DFT results

| compound | space group | method | result |
|---|---|---|---|
| Na2NiF5 (sodium nickel fluoride) | C2/c, no. 15 | r2SCAN+U | conduction-band density-of-states effective mass 21 m_0; 300 K effective density of conduction-band states NC 2.5e+21 per cm³; ΔE to next CB (same spin) 1.44 eV; mh* 20 m_0; hole density-of-states effective mass 18 m_0; Nv at 300 K 2e+21 per cm³ |
| NaCo(CO3)2 | R-3, no. 148 | r2SCAN+U | conduction-band density-of-states effective mass 24 m_0; 300 K effective density of conduction-band states NC 2.9e+21 per cm³; E_CB2 − E_CB1 0.00 eV; separation between Ec↑ and Ec↓ 0.00 eV; mh* 5.6 m_0; hole density-of-states effective mass 9.5 m_0 |
| silica | C2/m, no. 12 | r2SCAN | conduction-band density-of-states effective mass 0.66 m_0; 300 K effective density of conduction-band states NC 1.3e+19 per cm³; E_CB2 − E_CB1 0.74 eV; mh* 2.6 m_0; hole density-of-states effective mass 4.9 m_0; Nv at 300 K 2.7e+20 per cm³ |
| C30H8F10N4 | P-1 | r2SCAN+rVV10 | conduction-band density-of-states effective mass 4.7 m_0; 300 K effective density of conduction-band states NC 2.6e+20 per cm³; E_CB2 − E_CB1 0.23 eV; mh* 3.2 m_0; hole density-of-states effective mass 5.6 m_0; Nv at 300 K 3.3e+20 per cm³ |
| BiMnTeO6 | P21/c, no. 14 | r2SCAN+U | conduction-band density-of-states effective mass 3.6 m_0; 300 K effective density of conduction-band states NC 1.7e+20 per cm³; ΔE to next CB (same spin) 0.02 eV; mh* 5.6 m_0; hole density-of-states effective mass 8.0 m_0; Nv at 300 K 5.7e+20 per cm³ |
| Ra3Ta2VO9 (radium tantalum vanadium oxide) | P-3m1, no. 164 | r2SCAN+U | conduction-band density-of-states effective mass 3.4 m_0; 300 K effective density of conduction-band states NC 1.6e+20 per cm³; ΔE to next CB (same spin) 0.04 eV; mh* 3.0 m_0; hole density-of-states effective mass 6.2 m_0; Nv at 300 K 3.8e+20 per cm³ |
| RbCo2RhCl8 (rubidium cobalt rhodium chloride) | R-3, no. 148 | r2SCAN+U+rVV10 | conduction-band density-of-states effective mass 11 m_0; 300 K effective density of conduction-band states NC 8.6e+20 per cm³; ΔE to next CB (same spin) 0.00 eV; separation between Ec↑ and Ec↓ 0.12 eV; mh* 5.0 m_0; hole density-of-states effective mass 11 m_0 |
| K4Tb3HoS8 | R-3m | r2SCAN+rVV10 | conduction-band density-of-states effective mass 1.2 m_0; 300 K effective density of conduction-band states NC 3.2e+19 per cm³; E_CB2 − E_CB1 0.01 eV; mh* 0.84 m_0; hole density-of-states effective mass 1.7 m_0; Nv at 300 K 5.4e+19 per cm³ |
| YBi3Te6 (yttrium bismuth telluride) | P21/m, no. 11 | r2SCAN+rVV10 | conduction-band density-of-states effective mass 2.2 m_0; 300 K effective density of conduction-band states NC 8.2e+19 per cm³; E_CB2 − E_CB1 0.01 eV; mh* 0.77 m_0; hole density-of-states effective mass 0.92 m_0; Nv at 300 K 2.2e+19 per cm³ |
| Rb3Dy2TmO6 (rubidium dysprosium thulium oxide) | C2/m, no. 12 | r2SCAN | conduction-band density-of-states effective mass 1.3 m_0; 300 K effective density of conduction-band states NC 3.7e+19 per cm³; E_CB2 − E_CB1 0.92 eV; mh* 2.3 m_0; hole density-of-states effective mass 6.8 m_0; Nv at 300 K 4.4e+20 per cm³ |
| C14H12CoN4 | C2/c, no. 15 | r2SCAN+rVV10 | conduction-band density-of-states effective mass 17 m_0; 300 K effective density of conduction-band states NC 1.7e+21 per cm³; ΔE to next CB (same spin) 0.14 eV; mh* 2.1 m_0; hole density-of-states effective mass 2.8 m_0; Nv at 300 K 1.2e+20 per cm³ |
| CaCr2O6 (calcium chromium oxide) | C2/m, no. 12 | r2SCAN+U | conduction-band density-of-states effective mass 11 m_0; 300 K effective density of conduction-band states NC 9.7e+20 per cm³; ΔE to next CB (same spin) 0.00 eV; mh* 3.2 m_0; hole density-of-states effective mass 8.7 m_0; Nv at 300 K 6.4e+20 per cm³ |
| Tl2TcCl4F2 | C2/m, no. 12 | r2SCAN+rVV10 | conduction-band density-of-states effective mass 3.8 m_0; 300 K effective density of conduction-band states NC 1.9e+20 per cm³; ΔE to next CB (same spin) 0.59 eV; mh* 5.1 m_0; hole density-of-states effective mass 6.0 m_0; Nv at 300 K 3.7e+20 per cm³ |
| Ba3CaRhO6 (barium calcium rhodium oxide) | R-3c, no. 167 | r2SCAN | conduction-band density-of-states effective mass 3.4 m_0; 300 K effective density of conduction-band states NC 1.6e+20 per cm³; ΔE to next CB (same spin) 0.00 eV; separation between Ec↑ and Ec↓ 2.22 eV; mh* 4.4 m_0; hole density-of-states effective mass 4.5 m_0 |
| C36H30As2N2O4Pd | P-1, no. 2 | r2SCAN+rVV10 | conduction-band density-of-states effective mass 5.8 m_0; 300 K effective density of conduction-band states NC 3.5e+20 per cm³; E_CB2 − E_CB1 0.17 eV; mh* 32 m_0; hole density-of-states effective mass 13 m_0; Nv at 300 K 1.1e+21 per cm³ |
| C2H7O8PSr | P21/c, no. 14 | r2SCAN+rVV10 | conduction-band density-of-states effective mass 9.6 m_0; 300 K effective density of conduction-band states NC 7.5e+20 per cm³; E_CB2 − E_CB1 0.00 eV; mh* 7.1 m_0; hole density-of-states effective mass 7.6 m_0; Nv at 300 K 5.2e+20 per cm³ |
| Rb2GeSe3 | C2/m, no. 12 | r2SCAN+rVV10 | conduction-band density-of-states effective mass 1.1 m_0; 300 K effective density of conduction-band states NC 2.9e+19 per cm³; E_CB2 − E_CB1 0.74 eV; mh* 2.0 m_0; hole density-of-states effective mass 2.1 m_0; Nv at 300 K 7.5e+19 per cm³ |
| TlZnScF6 (thallium zinc scandium fluoride) | Imma, no. 74 | r2SCAN | conduction-band density-of-states effective mass 2.3 m_0; 300 K effective density of conduction-band states NC 8.6e+19 per cm³; E_CB2 − E_CB1 0.78 eV; mh* 4.0 m_0; hole density-of-states effective mass 9.6 m_0; Nv at 300 K 7.5e+20 per cm³ |
| Rb2Li14Hf3O14 (rubidium lithium hafnium oxide) | Immm, no. 71 | r2SCAN | conduction-band density-of-states effective mass 0.80 m_0; 300 K effective density of conduction-band states NC 1.8e+19 per cm³; E_CB2 − E_CB1 0.27 eV; mh* 3.0 m_0; hole density-of-states effective mass 4.9 m_0; Nv at 300 K 2.7e+20 per cm³ |
| NaTl2V3F12 (sodium thallium vanadium fluoride) | R-3m, no. 166 | r2SCAN+U | conduction-band density-of-states effective mass 3.1 m_0; 300 K effective density of conduction-band states NC 1.4e+20 per cm³; ΔE to next CB (same spin) 0.31 eV; separation between Ec↑ and Ec↓ 1.34 eV; mh* 6.2 m_0; hole density-of-states effective mass 4.6 m_0 |
| ZnInGaTe2Se2 | C2 | r2SCAN+rVV10 | conduction-band density-of-states effective mass 0.26 m_0; 300 K effective density of conduction-band states NC 3.3e+18 per cm³; E_CB2 − E_CB1 0.87 eV; mh* 0.38 m_0; hole density-of-states effective mass 0.71 m_0; Nv at 300 K 1.5e+19 per cm³ |
| PbPdCl4 (lead palladium chloride) | I-4m2, no. 119 | r2SCAN+rVV10 | conduction-band density-of-states effective mass 2.4 m_0; 300 K effective density of conduction-band states NC 9.1e+19 per cm³; E_CB2 − E_CB1 1.81 eV; mh* 1.1 m_0; hole density-of-states effective mass 0.79 m_0; Nv at 300 K 1.8e+19 per cm³ |
| NaPbO(AsO4) | C2/c, no. 15 | r2SCAN | conduction-band density-of-states effective mass 0.45 m_0; 300 K effective density of conduction-band states NC 7.7e+18 per cm³; E_CB2 − E_CB1 2.63 eV; mh* 3.9 m_0; hole density-of-states effective mass 7.1 m_0; Nv at 300 K 4.7e+20 per cm³ |
| NaAlSe2 (sodium aluminum selenide) | C2/c, no. 15 | r2SCAN | conduction-band density-of-states effective mass 0.24 m_0; 300 K effective density of conduction-band states NC 3e+18 per cm³; E_CB2 − E_CB1 0.22 eV; mh* 1.8 m_0; hole density-of-states effective mass 3.3 m_0; Nv at 300 K 1.5e+20 per cm³ |
| Ra2LuPuO6 | Fm-3m | r2SCAN | conduction-band density-of-states effective mass 20 m_0; 300 K effective density of conduction-band states NC 2.2e+21 per cm³; ΔE to next CB (same spin) 0.60 eV; mh* 9.1 m_0; hole density-of-states effective mass 10 m_0; Nv at 300 K 8.2e+20 per cm³ |
| BaP (barium phosphide) | P-62m, no. 189 | r2SCAN+rVV10 | conduction-band density-of-states effective mass 0.50 m_0; 300 K effective density of conduction-band states NC 9e+18 per cm³; E_CB2 − E_CB1 0.44 eV; mh* 1.9 m_0; hole density-of-states effective mass 3.7 m_0; Nv at 300 K 1.8e+20 per cm³ |
| RbFePdF6 | P312 | r2SCAN+U | conduction-band density-of-states effective mass 15 m_0; 300 K effective density of conduction-band states NC 1.5e+21 per cm³; ΔE to next CB (same spin) 0.04 eV; separation between Ec↑ and Ec↓ 0.29 eV; mh* 16 m_0; hole density-of-states effective mass 12 m_0 |
| Rb3IrF7 (rubidium iridium fluoride) | Cm, no. 8 | r2SCAN | conduction-band density-of-states effective mass 22 m_0; 300 K effective density of conduction-band states NC 2.6e+21 per cm³; ΔE to next CB (same spin) 2.88 eV; separation between Ec↑ and Ec↓ 2.53 eV; mh* 34 m_0; hole density-of-states effective mass 11 m_0 |
| KCe2NbO6 (potassium cerium niobium oxide) | C2/m, no. 12 | r2SCAN+U | conduction-band density-of-states effective mass 6.6 m_0; 300 K effective density of conduction-band states NC 4.3e+20 per cm³; ΔE to next CB (same spin) 0.07 eV; hole density-of-states effective mass 28 m_0; Nv at 300 K 3.8e+21 per cm³; E(VB) − E(VB−1) in the spin channel of the valence-band maximum 0.14 eV |
| RbVBr3 (rubidium vanadium bromide) | P63/mmc, no. 194 | r2SCAN+U+rVV10 | conduction-band density-of-states effective mass 10 m_0; 300 K effective density of conduction-band states NC 8.1e+20 per cm³; ΔE to next CB (same spin) 0.00 eV; mh* 6.5 m_0; hole density-of-states effective mass 11 m_0; Nv at 300 K 9.6e+20 per cm³ |
| C10H24Cl2GeP2 | C2/c | r2SCAN+rVV10 | conduction-band density-of-states effective mass 2.9 m_0; 300 K effective density of conduction-band states NC 1.2e+20 per cm³; E_CB2 − E_CB1 0.02 eV; mh* 27 m_0; hole density-of-states effective mass 14 m_0; Nv at 300 K 1.3e+21 per cm³ |
| Na5RuO5 (sodium ruthenium oxide) | C2/m, no. 12 | r2SCAN | conduction-band density-of-states effective mass 1.7 m_0; 300 K effective density of conduction-band states NC 5.7e+19 per cm³; ΔE to next CB (same spin) 0.77 eV; mh* 9.8 m_0; hole density-of-states effective mass 14 m_0; Nv at 300 K 1.3e+21 per cm³ |